La4CuO7 in C2/m | DFT-PBEsol | computed bandgap energy: 0.00 eV